Computed values

r2SCAN predicts that a neutral Al-on-Pt antisite in Ir3PtAl4 (P4/mmm) (32-atom cell, from the pure elements) has a ΔE_f of 2.23 eV.
rMS-RPBEl predicts that a neutral N interstitial defect (Nᵢ) in HfPd₉Bi₂ (P4/mmm) (calculated in a cell of 24 atoms) has an average DOS within approximately ±0.4 eV of the Fermi level of 0.482 states/eV per atom.
PBEsol predicts that a (0001) slab of Pd₃Ni (ca. 9 Å thick, outermost palladium exchanged for platinum) (remark: doubtful) has an average DOS within approximately ±0.2 eV of the Fermi level of 1.948 states/eV per atom.
LDA predicts that V₄AgS₈ (I4̄m2) (remark: doubtful: it includes the strain energy of another functional's geometry) has a formation energy from the elements of -0.97 eV/atom.
HSE06 predicts that the (1 0 0) surface plane of SrGaN (P4/nmm) (7.5 Å thin film) (remark: doubtful: this k-mesh is coarse for a metal) has an electron work function of 2.25 eV.
HSE06 gives CdSiAsP (I2₁2₁2₁) a theoretical bandgap of 1.86 eV.
PBEsol predicts that Ba₂Ag (I4/mmm) has a bulk modulus of 17 GPa.
HISS+SOC predicts that Sc substituting for Ti in TiAl3 (C2/m) (1 in 9) has an average DOS within approximately ±0.4 eV of the Fermi level of 0.347 states/eV per atom.